* reaction between neutral C$_5$H$_5$N and the [Cu(H$_2$O)$_4$]⁺ cation in water that yields [Cu(C$_5$H$_5$N)(H$_2$O)$_2$]⁺ and releases 2 H$_2$O, ligand, in any protonation state: pyridine: PBE0-D3(BJ)/SMD//B3LYP-D4 with no outer waters (remark: the same calculation in ωB97M-V/SMD missed its lab check; the method's mean absolute error on like measurements is 8.8 log units) log₁₀ K$_{bind}$ (25 °C) 6.7
* complexation equilibrium [Zn(H$_2$O)$_6$]²⁺ + C$_2$H$_2$N$_3$⁻ ⇌ [Zn(C$_2$H$_2$N$_3$)(H$_2$O)$_5$]⁺ + H$_2$O in water, ligand, in any protonation state: 1,2,3-triazole: PBE0-D3(BJ)/SMD//B3LYP-D4 with 12 explicit outer waters (remark: the same calculation in ωB97M-V/SMD missed its lab check; the method's mean absolute error on like measurements is 2.2 log units) log₁₀ K$_{bind}$ (25 °C) 5.7
* the aqueous equilibrium [Al(H2O)6]³⁺ + C2O4²⁻ ⇌ [Al(C2O4)(H2O)4]⁺ + 2 H2O, ligand, in any protonation state: oxalate: PBE0-D3(BJ)/SMD//B3LYP-D4 with 12 explicit outer waters (remark: the same calculation in ωB97M-V/SMD missed its lab check; the method's mean absolute error on like measurements is 2.2 log units) log₁₀ K$_{bind}$ (25 °C) 13.2
* aqueous equilibrium [Cu(H2O)4]⁺ + C10H12N2O8⁴⁻ ⇌ [Cu(C10H12N2O8)(H2O)]³⁻ + 3 H2O, ligand, in any protonation state: ethylenediaminetetraacetate: PBE0-D3(BJ)/SMD//B3LYP-D4 with no outer waters (remark: the same calculation in ωB97M-V/SMD missed its lab check; the method's mean absolute error on like measurements is 8.8 log units) log₁₀ K$_{bind}$ (25 °C) 23.7
* [Co(H$_2$O)$_6$]³⁺(aq) + H$_2$PO$_4$⁻(aq) ⇌ [Co(H$_2$PO$_4$)(H$_2$O)$_5$]²⁺(aq) + H$_2$O, ligand, in any protonation state: phosphate: r2SCAN-D4/SMD//B3LYP-D4 with 12 explicit outer waters (remark: the same calculation in ωB97M-V/SMD missed its lab check; the method's mean absolute error on like measurements is 1.9 log units; a structure keeps a stray imaginary mode) log₁₀ K$_{bind}$ (25 °C) 2.7
* the aqueous equilibrium [La(H2O)9]³⁺ + C2H3O2⁻ ⇌ [La(C2H3O2)(H2O)8]²⁺ + H2O, ligand, in any protonation state: acetate: LC-ωPBE-D3(BJ)/SMD//B3LYP-D4 with no outer waters (remark: the same calculation in ωB97M-V/SMD missed its lab check; the method's mean absolute error on like measurements is 8.8 log units) log₁₀ K$_{bind}$ (25 °C) 5.1
* the aqueous equilibrium [ScF(H2O)5]²⁺ + F⁻ ⇌ [ScF2(H2O)4]⁺ + H2O: r2SCAN-D4/SMD//B3LYP-D4 with 12 explicit outer waters (remark: the same calculation in ωB97M-V/SMD missed its lab check; the method's mean absolute error on like measurements is 1.9 log units) log₁₀ K$_{bind}$ (25 °C) 8.8
* aqueous equilibrium [GaCl5]²⁻ + Cl⁻ ⇌ [GaCl6]³⁻: PBE0-D3(BJ)/SMD//B3LYP-D4 with no outer waters (remark: the same calculation in ωB97M-V/SMD missed its lab check; the method's mean absolute error on like measurements is 8.8 log units) log₁₀ K$_{bind}$ (25 °C) -10.4
* reaction [CoF$_5$(H$_2$O)]²⁻ + F⁻ ⇌ [CoF$_6$]³⁻ + H$_2$O in aqueous solution: PBE0-D3(BJ)/SMD//B3LYP-D4 with no outer waters (remark: the same calculation in ωB97M-V/SMD missed its lab check; the method's mean absolute error on like measurements is 8.8 log units; a species may have a lower form) log₁₀ K$_{bind}$ (25 °C) 4.4
* complexation equilibrium [Fe(H$_3$SiO$_4$)(H$_2$O)$_5$]²⁺ + H$_3$SiO$_4$⁻ ⇌ [Fe(H$_3$SiO$_4$)$_2$(H$_2$O)$_4$]⁺ + H$_2$O in water, ligand, in any protonation state: silicate: PBE0-D3(BJ)/SMD//B3LYP-D4 with no outer waters (remark: the same calculation in ωB97M-V/SMD missed its lab check; the method's mean absolute error on like measurements is 8.8 log units) log₁₀ K$_{bind}$ (25 °C) 17.8
* complexation equilibrium [Zn(H$_2$O)$_6$]²⁺ + H$_2$PO$_4$⁻ ⇌ [Zn(H$_2$PO$_4$)(H$_2$O)$_5$]⁺ + H$_2$O in water, ligand, in any protonation state: phosphate: ωB97M-V/C-PCM//B3LYP-D4 with no outer waters (remark: the same calculation in ωB97M-V/SMD missed its lab check) log₁₀ K$_{bind}$ (25 °C) 8.4
* the aqueous equilibrium [Cu(H2O)4]⁺ + C6H5N3 ⇌ [Cu(C6H5N3)(H2O)2]⁺ + 2 H2O, ligand, in any protonation state: benzotriazole: DLPNO-CCSD(T)/CBS//B3LYP-D4 plus ωB97M-V/SMD solvation with no outer waters (remark: the same calculation in ωB97M-V/SMD missed its lab check; the method's mean absolute error on like measurements is 9.5 log units) log₁₀ K$_{bind}$ (25 °C) 7.6